DFT results

r2SCAN predicts that Rb<sub>5</sub>InPb<sub>8</sub> (R-3m, #166) has a Pb 6s orbital occupancy per atom of 1.7, a band center ε_6s − E<sub>VBM</sub> of occupied Pb states of -8.26 eV, a Pb 6p orbital occupancy per atom of 2.6 and a band center ε_6p − E<sub>VBM</sub> of occupied Pb states of -1.89 eV.
r²SCAN+rVV10 predicts that KTlHfTe3 (P21/m) has a K 3p orbital occupancy per atom of 6.0, a band center ε_3p − E<sub>VBM</sub> of occupied K states of -14.42 eV, a Tl 6s orbital occupancy per atom of 1.9, a band center ε_6s − E<sub>VBM</sub> of occupied Tl states of -5.09 eV, a Tl 6p orbital occupancy per atom of 1.1 and a Hf 5d orbital occupancy per atom of 2.7.
r²SCAN+rVV10 gives C<sub>14</sub>H<sub>14</sub>O<sub>3</sub>S (P-1, #2) a S 3p orbital occupancy per atom of 1.7 and a band center ε_3p − E<sub>VBM</sub> of occupied S states of -6.67 eV.
r2SCAN predicts that SrIr<sub>2</sub>Al<sub>3</sub> (Cmcm, #63) has an Ir 5d orbital occupancy per atom of 8.3, a mean energy of the filled iridium 5d states measured from the Fermi level of -2.99 eV, an Al 3p orbital occupancy per atom of 2.3 and a mean energy of the filled aluminum 3p states measured from the Fermi level of -3.39 eV.
r2SCAN gives La<sub>4</sub>AlGe (F-43m, #216) a Ge 4s orbital occupancy per atom of 1.3, a mean energy of the filled germanium 4s states measured from the Fermi level of -7.94 eV, a Ge 4p orbital occupancy per atom of 2.9 and a mean energy of the filled germanium 4p states measured from the Fermi level of -1.84 eV.
r2SCAN gives Lu2PtSi (Amm2) a Si 3p orbital occupancy per atom of 3.2 and a mean energy of the filled silicon 3p states measured from the Fermi level of -2.57 eV.
r²SCAN+U predicts that NiTcO<sub>5</sub> (C2/c, #15) has a Ni 3d orbital occupancy per atom of 8.1, a band center ε_3d − E<sub>VBM</sub> of occupied Ni states of -3.33 eV, a Tc 4d orbital occupancy per atom of 4.2, a band center ε_4d − E<sub>VBM</sub> of occupied Tc states of -6.18 eV, an O 2p orbital occupancy per atom of 4.7 and a band center ε_2p − E<sub>VBM</sub> of occupied O states of -3.68 eV.
r2SCAN gives Sr3O(CO4) (I4/mcm) a C 2p orbital occupancy per atom of 1.2, a band center ε_2p − E<sub>VBM</sub> of occupied C states of -6.14 eV, an O 2p orbital occupancy per atom of 5.1 and a band center ε_2p − E<sub>VBM</sub> of occupied O states of -2.22 eV.